- Cs2KCrBr6 (space group Fm-3m), (110) surface, 11.8 Å film: r2SCAN EA 4.39 eV
- (100)-oriented TaCaNO2 surface (space group I4/mcm, #140), t_film = 10.9 Å: PBEsol E_vac − E_VBM 5.01 eV
- In6Y2La (space group P6/mmm, #191), Va_Y^0, 27-site supercell: HSE06 mean density of states in a window of roughly ±0.4 eV centred on EF 0.447 states/eV per atom
- VGeSb, (100) film, about 7 Å thick (on the ordered crystal's own axes), with Ta for the outermost V: PBEsol mean distance to the closest neighbouring atom 2.659 Å, z_max − z_min of the atomic positions 5.668 Å, dNN between a substituted site and the rest of the film 2.575 Å